Calculated properties

| crystal | space group | system | functional | remark | result |
|---|---|---|---|---|---|
| Co7Ge4 | P-6m2 | biaxially strained by +1.5% in the (0001) plane, cell otherwise fixed | LDA | - | DOS near EF (about ±0.4 eV) 1.164 states/eV per atom; spin polarisation of the electronic states near the Fermi level -25.21 %; max. atomic spin moment ms 0.882 μ_B; direction-averaged in-plane stress σip (positive for tension) 7.676 GPa |
| Ti3PtSi4 | P21/m | uniaxially strained by +2.4% along [100], zero transverse strain | PBE | - | DOS near EF (about ±0.4 eV) 0.537 states/eV per atom; energy relative to the unstrained structure 4.076 meV atom⁻¹; stress along the uniaxial loading direction (positive for tension) 3.766 GPa |
| Co2Al5 | P63/mmc | - | SCAN | - | DOS near EF (about ±0.4 eV) 0.247 states/eV per atom |
| BaCo2SbAsO8 | R3 | cell parameters taken from BaCo2AsPO8 | revPBE | - | DOS near EF (about ±0.4 eV) 0.332 states/eV per atom; spin polarisation of the electronic states near the Fermi level -96.04 %; max. atomic spin moment ms 2.568 μ_B |
| Ti2NbVO8 | Pmmm | (100)-plane biaxial strain: +1% | PBE | - | DOS near EF (about ±0.4 eV) 0.398 states/eV per atom; spin polarisation of the electronic states near the Fermi level 62.82 %; max. atomic spin moment ms 1.270 μ_B |
| Sc2Bi2AsCl | P3m1 | on the lattice of Lu2Bi2AsCl | r²SCAN+rVV10 | - | DOS near EF (about ±0.4 eV) 0.687 states/eV per atom |
| Hf2WMo3N6 | P3m1 | +0.8% [0001] uniaxial strain | vdW-DF2 | - | DOS near EF (about ±0.4 eV) 0.412 states/eV per atom |
| WMo3Te8 | Pm | (001)-plane biaxial strain: +1% | r²SCAN+rVV10 | - | DOS near EF (about ±0.4 eV) 0.312 states/eV per atom |
| HFeS2 | P-1 | at a pressure of 6 GPa | LDA | - | DOS near EF (about ±0.4 eV) 0.417 states/eV per atom |
| Zr2WSiO8 | R3m | +0.75% [0001] uniaxial strain | r2SCAN | doubtful: the average over energy may be far from the value at the Fermi level itself, and can even change the other way | DOS near EF (about ±0.4 eV) 0.340 states/eV per atom |
| KAg3Se2 | C2/m | biaxially strained by +2.4% in the (010) plane, cell otherwise fixed | PBE | doubtful | DOS near EF (about ±0.4 eV) 0.051 states/eV per atom |
| TaNbN2 | P-6 | - | PBE | doubtful | DOS near EF (about ±0.4 eV) 0.134 states/eV per atom |
| NbMoN2 | Cm | +1% biaxial strain in the (001) plane | PBEsol | - | DOS near EF (about ±0.4 eV) 0.383 states/eV per atom; energy relative to the unstrained structure 4.358 meV atom⁻¹; direction-averaged in-plane stress σip (positive for tension) 7.172 GPa |
| SrZrNi10 | P6/mmm | - | PBE | - | DOS near EF (about ±0.4 eV) 1.167 states/eV per atom; spin polarisation of the electronic states near the Fermi level -31.11 %; max. atomic spin moment ms 0.356 μ_B |
| Re3MoO12 | P4/mmm | - | r2SCAN | - | DOS near EF (about ±0.4 eV) 0.191 states/eV per atom |
| NaNb4O5F | P4/mmm | (001)-plane biaxial strain: -1% | optB88-vdW | - | DOS near EF (about ±0.4 eV) 0.239 states/eV per atom; energy relative to the unstrained structure 4.199 meV atom⁻¹; direction-averaged in-plane stress σip (positive for tension) -5.215 GPa |